Simulation summary

Crystal; Space group; System; Functional; Remark; Result
ZrHfO4; Pc, #7; Sr_Hf-Si_Hf pair, polar orthorhombic phase, Hf and Zr in alternate (001) planes, charge -1, spin 1/2, about C1 symmetry, nucleus: O with 1 O at 2.07 Å, 1 Hf at 2.14 Å and 2 Zr at 2.15 to 2.27 Å, with the most spin; r²SCAN on HSE06 geometries; "this charge is never the stable one; in a test radical the isotropic part was over 25% off the all-electron value"; "isotropic ¹⁷O hyperfine constant A_iso -108 MHz; electron–nuclear dipolar coupling constant T for ¹⁷O (A∥ = A_iso + 2T) -90.4 MHz"
zinc-doped SiGe (F-43m) with a dopant concentration of 7.3×10²⁰ atoms/cm³ (3.12% of the silicon replaced); -; atomically ordered alloy, neutral dopants on a regular lattice, r2SCAN cell of the dopant-free crystal; r2SCAN; not checked against measurements; SOC-induced change in E_VBM − EF (undoped host, rigid-band approximation, same hole concentration) 0.056 eV